Simulation summary

Crystal & Space group & Theory & CIELAB lightness L* & CIE 1976 a* coordinate & Yellowness (b*) & Chroma (C*_ab) \\
\hline
Y3Mg3CuAuZn & P-6 & r2SCAN meta-GGA & 85 & -3 & 9 & 9 \\
SrCa₂Sn₉ & P4/mmm & r2SCAN meta-GGA & 93 & -1 & 3 & 3 \\
CuAuO₂ & I4₁22 & r2SCAN meta-GGA & 53 & -7 & -10 & 12 \\
MoZn₃ & Cmmm & r2SCAN meta-GGA & 76 & 1 & 0.00 & 1 \\
RhPdGaAl & P4mm & r2SCAN meta-GGA & 73 & 3 & 10 & 11 \\
CaMgPd & P6̄2m & r2SCAN meta-GGA & 87 & -2 & 14 & 15 \\
HgSn₂Bi₂ & C2/m & r2SCAN+rVV10 & 92 & 0.00 & 2 & 2 \\
LaYTe₂ & R3m & r2SCAN+rVV10 & 50 & 21 & -3 & 21 \\
Sc₂RhGa₃ & Fmmm & r2SCAN meta-GGA & 78 & 1 & 4 & 4 \\
La₂TiRh₃Ge₄ & P4̄m2 & r2SCAN meta-GGA & 75 & 1 & 6 & 6 \\
BaCaPd & Pmma & r2SCAN+rVV10 & 75 & 0.00 & 3 & 3 \\
Hf₄CNS₂ & P3̄m1 & r2SCAN meta-GGA & 78 & 0.00 & 6 & 6 \\
RhPdBi & P4/nmm & r2SCAN meta-GGA & 81 & 3 & 4 & 5 \\
SmPdGa & Pnma & r2SCAN meta-GGA & 77 & 4 & 9 & 10 \\
Rh4Zn2GaSn & P4/mmm & r2SCAN meta-GGA & 77 & -2 & 4 & 4 \\
TiTaB & Cmcm & r2SCAN meta-GGA & 74 & 1 & 2 & 2 \\